DFT results

[DFT (r2SCAN)] Cu₇Pt₁₂Pd₁₂Ir(111) surface (#123) (remark: on the IrPd6Pt6Cu3 side of (111), O next to Ir, H to Cu, Pd and Pt): energy of H2O's fragments side by side in r2SCAN = -0.47 eV
[r2SCAN+U] W₂V₂Bi₄O₁₇ (#1): bulk modulus = 33 GPa
[DFT (r2SCAN)] InTa₃₅TiSi₁₇C₁₈ (#156): bulk modulus = 230 GPa
[DFT (r2SCAN)] Th(CN2)2 (R-3): bulk modulus = 23 GPa
[DFT (r2SCAN)] CoMnSi₄ (#123): magnetic moment = 0.00 μB/atom
[DFT (r2SCAN)] CaTe2O5 (Pbcn): shear modulus = 21 GPa, Young's modulus = 55 GPa
[r2SCAN+rVV10] Pb₂AgBa₂AsTe₃ (#187): magnetic moment = 0.00 μB/atom
[DFT (r2SCAN)] Ta₃CdHgTl₃O₁₄ (#15): electronic permittivity by r2SCAN = 6.13
[a learned potential, on slabs that it relaxed and DFT didn't] Si₁₆O₃₁ (#149): mean surface energy of the equilibrium shape, from slabs that a learned potential relaxed and DFT didn't = 0.81 J/m², share of the equilibrium shape on its main form of face, from slabs that a learned potential relaxed and DFT didn't = 66 %, flatness of the equilibrium shape, from slabs that a learned potential relaxed and DFT didn't = 4.75, elongation of the equilibrium shape, from slabs that a learned potential relaxed and DFT didn't = 1, sphericity of the equilibrium shape, from slabs that a learned potential relaxed and DFT didn't = 0.64
[DFT (r2SCAN)] SrCs₂P₂O₆ (#166), neutral O vacancy: change of the net moment by a vacancy = 0.00 μB
[DFT (r2SCAN)] Bergman phase Al₃Zn₉Mg₈: density = 4.21 g/cm³, energy above competing phases = -10 meV/atom, cohesive energy = 2.01 eV/atom, states at Fermi level = 0.18 per eV per atom
[hybrid DFT (HSE06)] NaLiZnSnS4 (I-4): calculated band gap = 2.76 eV